Simulation summary

TiGeSi2O8 (P3, trigonal) by r²SCAN -> calculated density 2.382 g/cc, average nearest-neighbor distance 1.640 Å, a-axis lattice constant 5.206 Å, c 9.049 Å, mean distance d_avg of the 4 nearest atoms from the Ti site 1.803 Å
Ag2Cr2SnS6 (C2/c, monoclinic) by r²SCAN -> magnetization M 0.55 μ_B/atom